Computed values

HSE12s predicts that a 2D sheet of Nb₃SBr₇ (P3m1) (layer number N = 1) has a calculated minimum direct band gap of 1.640 eV.

r2SCAN meta-GGA predicts that RhCrTi₂ (110) (P4/mmm) (8.5 Å thick film) has a magnetic moment of 0.52 μB per atom.

r2SCAN+rVV10 predicts that TlBeCl₃ (C2/m) has an electron effective mass of 0.52 m_e.

r2SCAN+rVV10 gives hexagonal Ti₅Si₃ a DOS near EF (about ±0.4 eV) of 0.638 states/eV per atom.

r2SCAN meta-GGA gives the (10-11) surface of D019 Fe3Ge (P63/mmc) (15.1 Å film) a DOS near EF (about ±0.2 eV) of 0.575 states/eV per atom, a spin polarization ratio near the Fermi energy of -29.25 % and a maximum spin magnetic moment on a single atom of 2.956 Bohr magnetons.

vdW-DF3-opt2 gives MoW₂Ta₃ (100) (P2/m) (5.6 Å thick film) a WF of 4.15 eV.

DFT (PBEsol) predicts that a Cu substitutional on Rh in RhBaB (P4/nmm) (1/8 substitution) has a DOS near EF (about ±0.4 eV) of 0.664 states/eV per atom.

DFT-LDA predicts that CdZn₂Co₆Si₃ (Cmmm) has a cell volume per atom of 11.0 Å³/atom.

GAM gives a neutral missing Mg atom (14-fold site) in AuPd₃Mg₄ (R3̄m) (32 atoms per supercell, pure elements as reference) (remark: doubtful: it includes the strain energy of another functional's geometry) a formation enthalpy of 2.11 eV.

DFT (PBEsol) predicts that AlY₃N (110) (Cmcm) (13.6 Å thick film) has a DOS near EF (about ±0.4 eV) of 0.795 states/eV per atom.

optB88-vdW gives AgIrZrSc (110) (F4̄3m) (4.7 Å thick film) a DOS near EF (about ±0.2 eV) of 1.008 states/eV per atom.

r2SCAN meta-GGA gives RhSrBaGe (112̄0) (R3m) (6.5 Å thick film) a specific surface energy of 0.61 J/m2.

r2SCAN meta-GGA gives IrV₁₁ (001) (Immm) (6.2 Å thick film) a specific surface energy of 3.03 J/m2.

r2SCAN+D3(BJ) gives a 2D sheet of PtSSe (P3̄m1) (2-layer slab) an energy of cleavage of 0.46 J/m2.

MACE-MPA-0 (machine-learned potential) predicts that Pr₂O₂Te (100) (I4/mmm) (7.9 Å thick film) has a specific surface energy of 0.99 J/m2.

AM05 predicts that VMn₂PO₇ (Cm) has a maximum spin magnetic moment on a single atom of 4.025 Bohr magnetons.

TASK gives TaIrSi (Pnma) a DOS near EF (about ±0.4 eV) of 0.224 states/eV per atom.

HISS+SOC predicts that a neutral Mg interstitial in Mg2Cd5ZnS8 (Cm) (32-atom cell) has a calculated widest gap in the density of states around EF of 1.720 eV and a calculated HOMO-LUMO energy gap ΔEHL of 1.720 eV.

DFT (PBEsol) predicts that CdZn4S2Se3 (Imm2) has a calculated widest gap in the density of states around EF of 1.152 eV and a calculated HOMO-LUMO energy gap ΔEHL of 1.152 eV.

HSE06 hybrid DFT gives a 2D sheet of Mn₃CrTe₈ (R3̄m) (layer number N = 1) a WF of 5.09 eV.

DFT (PBEsol) predicts that a sheet of WMo2S5Te (Cm) (2 layers) (remark: doubtful) has an ionization energy of 4.49 eV.

HSE06 hybrid DFT predicts that TlAuS₂ (P4/mbm) has a calculated minimum direct band gap of 1.427 eV and a directionally averaged hole effective mass (harmonic mean) of 0.501 m_e.

r2SCAN meta-GGA predicts that BeSb2 (C2/c) has a heat of formation of -0.01 eV per atom.

Experimentally, NdOBr (P4/nmm) has a = 4.024 Å (PbFCl type). rev-vdW-DF2 predicts that NdOBr (P4/nmm) has a lattice parameter a of 4.017 Å, a lattice parameter c of 7.443 Å, a calculated density of 6.639 g cm⁻³, an average nearest-neighbor distance of 2.618 Å and a Br–neighbour distance averaged over the 17 closest atoms of 3.521 Å.